First-principles data

gas-phase reaction SiF4 + H2S → SiF3(SH) + HF
functional: transition-state theory on ωB97M-V//PBE0-D3(BJ)
remark: not checked against measurements; the barrier from the reactants' complex may be much higher
log10 of the reaction frequency per molecule (s⁻¹) in 100 Pa of co-reactant at 200 °C: -15.3
log10 of the reaction frequency per molecule (s⁻¹) in 100 Pa of co-reactant at 300 °C: -12.1
log10 of the reaction frequency per molecule (s⁻¹) in 100 Pa of co-reactant at 400 °C: -9.8